With vdW-DF2, we obtain for As_Ge (site 1 of 2) in La8Ge5Sn (space group I-4) (1/10 substitution) (remark: doubtful: it includes the strain energy of another functional's geometry) a substitution energy of -1.14 eV.
With optB86b-vdW, we obtain for Rh_Ta in D022 TaPd3 (1/9 substitution) (remark: doubtful: it includes the strain energy of another functional's geometry) a substitution energy of 1.86 eV.
With HSE06, we obtain for O_S in Ca2BiS (space group R-3m) (1/7 substitution) a substitution energy of -1.08 eV.
Calculations on Te substituting for S (site 1 of 5) in Cs2Ba3Cu2Sb2S10 (space group P-1) (1 in 20) with PBEsol yield a substitution energy of 0.83 eV.
With PET-OMat-S (machine-learned potential), we obtain for Hf_Zr in ZrF4 (space group I4_1/amd) (1/8 substitution) a substitution energy of -0.33 eV.
With HSE06, we obtain for In substituting for Hg (site 2 of 3) in CdHg3Te4 (space group R3m) (1 in 12) (remark: doubtful: it includes the strain energy of another functional's geometry) a substitution energy of 0.16 eV.
Calculations on Sn substituting for Al in NiAl2O4 (space group Fd-3m) (1 in 16) with r2SCAN (remark: doubtful: the cells may be in different spin or electronic states, so their differences needn't come from the stated change) yield a substitution energy of 1.44 eV.
With LDA, we obtain for Co_Cr in Rb2CrH5 (space group P4/mmm) (1/4 substitution) (remark: not the ground state) a substitution energy of -0.70 eV.